First-principles data

Fm-3m CaF2(110) on R-3 Y6WO12(01-12); r2SCAN+rVV10; ideal work of separation 1.56 J/m^2; closest atomic contact across the interface 2.24 Å; interface dipole potential 0.726 eV
cubic RuS2(100)/cubic Ge(100) stack; r2SCAN+rVV10; ideal work of separation 1.52 J/m^2; closest atomic contact across the interface 2.47 Å; interface dipole potential 0.378 eV
monoclinic Ni3Sn4(001)/monoclinic CuAl(001) stack; r2SCAN+rVV10; ideal work of separation 2.99 J/m^2; closest atomic contact across the interface 2.45 Å; Φ(Ni3Sn4) − Φ(CuAl) -0.0688 eV
monoclinic CoGe(100)/SiC(110) [F-43m] stack; r2SCAN+rVV10 (remark: this method failed a lab check: work of separation); ideal work of separation 2.84 J/m^2
Ia-3 Lu2O3(110) on Ia-3 Y2O3(110); r2SCAN+rVV10; ideal work of separation 3.19 J/m^2; closest atomic contact across the interface 2.17 Å; interface dipole potential 0.545 eV
tetragonal TeO2(100)/C54 RuAl2(101) stack, fit 2; r2SCAN+rVV10; ideal work of separation 3.37 J/m^2; closest atomic contact across the interface 1.77 Å; interface dipole potential -0.621 eV
cubic TiN(100)/hexagonal AgCoO2(10-10) stack; r2SCAN+rVV10 (remark: this method failed a lab check: work of separation); ideal work of separation 1.55 J/m^2
Pm-3m SrTiO3(100) on F-43m AlSb(100); r2SCAN+rVV10; ideal work of separation 1.55 J/m^2; closest atomic contact across the interface 1.85 Å; interface dipole potential -0.883 eV
cubic ScS(100)/rhombohedral Sb2Te3(0001) stack; r2SCAN+rVV10 (remark: this method failed a lab check: work of separation); ideal work of separation 0.683 J/m^2
tetragonal Pd4Se(001)/α-Bi2Ti4O11(100) stack; r2SCAN+rVV10 (remark: this method failed a lab check: work of separation); ideal work of separation 0.791 J/m^2
A15 Nb3Au(111)/rhombohedral NiBr2(0001) stack; r2SCAN+rVV10 (remark: this method failed a lab check: work of separation); ideal work of separation 1.00 J/m^2
tetragonal BiOBr(001)/PbFCl-type NdSF(001) stack; r2SCAN+rVV10; ideal work of separation 0.582 J/m^2; closest atomic contact across the interface 3.20 Å; interface dipole potential -0.497 eV
high-temperature BaSiO3(001)/cubic BaO(100) stack; r2SCAN+rVV10; ideal work of separation 0.442 J/m^2; closest atomic contact across the interface 2.72 Å; interface dipole potential 0.0674 eV
triclinic Ca2V2O7(101)/ferroelectric orthorhombic HfO2(100) stack; r2SCAN+rVV10; ideal work of separation 1.16 J/m^2; closest atomic contact across the interface 2.00 Å; interface dipole potential -0.894 eV
P-3m1 La2O3(01-11) on R-3m NaErS2(0001), fit 2; r2SCAN+rVV10; ideal work of separation 0.565 J/m^2; closest atomic contact across the interface 2.21 Å; interface dipole potential 0.487 eV
F-43m NiMnSb(111) on P63/mmc Mg(0001); r2SCAN+rVV10; ideal work of separation 1.96 J/m^2; closest atomic contact across the interface 2.69 Å; Φ(NiMnSb) − Φ(Mg) -0.0782 eV
orthorhombic Te2SO7(010)/trigonal BaMg2Sb2(10-11) stack; r2SCAN+rVV10; ideal work of separation 0.248 J/m^2; closest atomic contact across the interface 2.05 Å; interface dipole potential 0.780 eV
α-Ta(110)/rhombohedral CuGaO2(01-12) stack; r2SCAN+rVV10 (remark: this method failed a lab check: work of separation); ideal work of separation 2.60 J/m^2
body-centered cubic Li(111)/fcc Ni(111) stack, fit 2; r2SCAN+rVV10; ideal work of separation 2.34 J/m^2; closest atomic contact across the interface 2.41 Å; Φ(Li) − Φ(Ni) -2.07 eV
body-centered cubic Na(110)/tetragonal Mo5Si3(110) stack; r2SCAN+rVV10; ideal work of separation 1.45 J/m^2; closest atomic contact across the interface 2.92 Å; Φ(Na) − Φ(Mo5Si3) -1.67 eV
monoclinic HfS3(001)/SiC(110) [F-43m] stack; r2SCAN+rVV10; ideal work of separation 0.725 J/m^2; closest atomic contact across the interface 1.86 Å; interface dipole potential -0.00190 eV
face-centered cubic Rh(111)/L12 ScRh3(111) stack; r2SCAN+rVV10; ideal work of separation 4.98 J/m^2; closest atomic contact across the interface 2.64 Å; Φ(Rh) − Φ(ScRh3) 0.829 eV
orthorhombic Na2S5(110)/cubic GaAs(110) stack; r2SCAN+rVV10; ideal work of separation 0.452 J/m^2; closest atomic contact across the interface 2.23 Å; interface dipole potential -1.16 eV
Pm-3m MgAg(111) on Pm-3m NbRh3(111), fit 2; r2SCAN+rVV10; ideal work of separation 2.87 J/m^2; closest atomic contact across the interface 2.58 Å; Φ(MgAg) − Φ(NbRh3) -1.57 eV
cubic CaTe(100)/orthorhombic Si2N2O(110) stack; r2SCAN+rVV10; ideal work of separation 0.887 J/m^2; closest atomic contact across the interface 2.34 Å; interface dipole potential -0.882 eV
rhombohedral CrGeTe3(0001)/trigonal SrZn2P2(0001) stack; r2SCAN+rVV10; ideal work of separation 0.555 J/m^2; closest atomic contact across the interface 2.83 Å; interface dipole potential -0.0279 eV
Im-3m K(110) on Im-3m Ta(110); r2SCAN+rVV10; ideal work of separation 1.09 J/m^2; closest atomic contact across the interface 3.34 Å; Φ(K) − Φ(Ta) -2.55 eV
rhombohedral KLaS2(10-14)/tetragonal SnO2(101) stack; r2SCAN+rVV10; ideal work of separation 0.959 J/m^2; closest atomic contact across the interface 2.40 Å; interface dipole potential -1.78 eV
rhombohedral LaCuO2(01-12)/cubic BaZrO3(100) stack; r2SCAN+rVV10; ideal work of separation 1.09 J/m^2; closest atomic contact across the interface 2.12 Å; interface dipole potential -0.0281 eV
tetragonal Sn(100)/WC-type ZrTe(10-10) stack, fit 3; r2SCAN+rVV10; ideal work of separation 0.442 J/m^2; closest atomic contact across the interface 3.43 Å; Φ(Sn) − Φ(ZrTe) -0.532 eV
cubic FeCo(110)/hexagonal Mg(0001) stack; r2SCAN+rVV10; ideal work of separation 2.63 J/m^2; closest atomic contact across the interface 2.50 Å; Φ(FeCo) − Φ(Mg) 1.31 eV
B2 PrCd(100)/fcc Cu(100) stack, fit 2; r2SCAN+rVV10; ideal work of separation 2.52 J/m^2; closest atomic contact across the interface 2.70 Å; Φ(PrCd) − Φ(Cu) -1.58 eV